Calculations on a neutral Sn vacancy in Sn2Zn in Fm-3m, #225 (24-site supercell, μ_Sn at the Sn-rich limit) with DFT-r2SCAN (remark: doubtful) yield a formation energy of 0.46 eV.
With DFT-PBEsol, we obtain for Ir substituting for Co in Co2Hf5Pt in Fmmm, #69 (1 of 8 replaced) a substitutional energy of -0.87 eV.
With HISS, we obtain for a 2D form of CuC4N2H4Cl2 in C2/m, #12 (2-layer stack) a theoretical E_g of 3.66 eV.
With rev-vdW-DF2, we obtain for Ge substituting for Sn (site 1 of 3) in F5OSn2 in C2/m, #12 (25% Ge substitution) a theoretical maximum gap around the Fermi energy of 2.414 eV and a theoretical gap between the highest occupied and lowest unoccupied levels of 2.414 eV.
With HISS, we obtain for the (100) surface of InRhO3 in Pnma (10.8 Å film) an ionization potential of 6.67 eV.
With rVV10, we obtain for a 2D form of Pt3S5Se5Ti2 in Cm, #8 (2-layer stack) a cleavage energy of 0.43 J/m^2.
Calculations on corundum-type In2O3 in R-3c with DFT-HSE06 yield a theoretical E_g of 2.78 eV. When In2O3 (R-3c) is measured, the band gap is 3.0 eV (corundum type, approximate).
Calculations on AlCrCu(101) surface in P4/nmm, #129 (8.3 Å thin film) with r2SCAN+rVV10 yield an electron work function of 4.10 eV.